Calculated properties

Crystal	Symmetry	System	Functional	Remark	Formation enthalpy [eV]
FeSeS	P2_13, No. 198	neutral H at an interstitial site (H_i), 24-atom host supercell, chemical potentials taken from the elemental phases	hybrid DFT (HSE06)	doubtful: it includes the strain energy of another functional's geometry	2.50
VNi2Al3	P4/mmm	neutral Al vacancy (13-fold site), 24-atom cell, from the pure elements	vdW-DF2	-	2.30
In3Ga5As8	R3m	neutral As vacancy (site 6 of 8), 48-atom cell, from the pure elements	PET-OMAD-S (machine-learned potential)	doubtful	2.82
Hf3Te	P1	neutral Hf-on-Te antisite, 32-atom cell, Hf-rich	DFT (PBEsol)	-	0.71
La8Ir3PdAu4	R-3m	neutral La vacancy (next to 3 Au, 2 Ir and 1 Pd), 32-atom cell, from the pure elements	hybrid DFT (HSE06)	doubtful: it includes the strain energy of another functional's geometry	2.58
Y3ScIn4N8	Cm, No. 8	neutral N vacancy defect (VN) (next to 4 In and 2 Y), 32-atom host supercell, chemical potentials taken from the elemental phases	MACE-MPA-0 (machine-learned potential)	-	1.37
PbCdSeTe	P1	neutral Te-on-Cd antisite (site 2 of 3), 36-atom cell, from the pure elements	vdW-DF-C09	doubtful: it includes the strain energy of another functional's geometry	1.28
YCo2P2	P-3m1, No. 164	neutral P vacancy defect (VP), 30-atom host supercell, chemical potentials taken from the elemental phases	rMS-RPBEl	doubtful: it includes the strain energy of another functional's geometry	4.20
InGa3Al3Sb7	P1	neutral O interstitial, 28-atom cell, from the pure elements	r2SCAN+D3(BJ)-ATM	-	-2.18
Na2CaSnBr6	R3, No. 146	neutral H at an interstitial site (H_i), 30-atom host supercell, chemical potentials taken from the elemental phases	DFT (LDA)	doubtful: it includes the strain energy of another functional's geometry	1.70
MnCo4Ga3	Pmmm, No. 47	neutral Ga vacancy defect (VGa) (8-fold site), 32-atom host supercell, chemical potentials taken from the elemental phases	DFT (r2SCAN)	-	2.99
Ge3P4	P-43m, No. 215	neutral Cu at an interstitial site (Cu_i), 28-atom cell, Ge-rich growth conditions	hybrid DFT (HSE06)	doubtful: it includes the strain energy of another functional's geometry	-0.63
Sc4Pd2AgGa	R-3m, No. 166	neutral Ag on the Sc site (AgSc) (14-fold site), 32-atom host supercell, chemical potentials taken from the elemental phases	SG4	doubtful: it includes the strain energy of another functional's geometry	0.82
SrCa5Ag6	P2/m, No. 10	neutral Sr on the Ca site (SrCa) (site 3 of 3), 24-atom host supercell, chemical potentials taken from the elemental phases	DFT (PBEsol)	-	0.22
PtAgBi2O6	R3	neutral N interstitial, 30-atom cell, from the pure elements	MACE-MPA-0 (machine-learned potential)	-	2.06
NbPtCu	P-6m2, No. 187	neutral Cu vacancy defect (VCu), 36-atom host supercell, chemical potentials taken from the elemental phases	DFT (PBEsol)	doubtful	1.46
Sr3Au4Al2	C2/m	neutral Au interstitial, 27-atom cell, from the pure elements	DFT (r2SCAN)	-	0.29
YZnGa2	P4/mmm, No. 123	neutral Y vacancy defect (VY), 32-atom host supercell, chemical potentials taken from the elemental phases	DFT (LDA)	doubtful: it includes the strain energy of another functional's geometry	3.68
Pd4Cu3As	I4/mmm	neutral Pd-on-As antisite, 32-atom cell, from the pure elements	vdW-DF3-opt1	doubtful: it includes the strain energy of another functional's geometry	0.21
CdSb6S8I4	P-1	neutral Sb vacancy (site 3 of 3), 38-atom cell, from the pure elements	hybrid DFT (HSE06)	doubtful: it includes the strain energy of another functional's geometry	3.71
TiPt4Se10	P-3m1, No. 164	neutral Pt vacancy defect (VPt) (site 1 of 2), 45-atom host supercell, chemical potentials taken from the elemental phases	PET-OMat-S (machine-learned potential)	doubtful: it includes the strain energy of another functional's geometry	3.09
Nb3Ru	Fm-3m, No. 225	neutral C at an interstitial site (C_i), 32-atom host supercell, chemical potentials taken from the elemental phases	DFT (PBEsol)	-	0.66
Cs2LiPO4	Cmc2_1, No. 36	neutral H at an interstitial site (H_i), 32-atom host supercell, chemical potentials taken from the elemental phases	SevenNet-l3i5+D3(BJ) (machine-learned potential)	doubtful: the cell's symmetry or starting geometry may have kept it from a lower structure	0.96
YRu2Zn2C	P4/mmm, No. 123	neutral Zn interstitial (Zn_i), 24-atom host supercell, chemical potentials taken from the elemental phases	DFT (r2SCAN)	-	2.55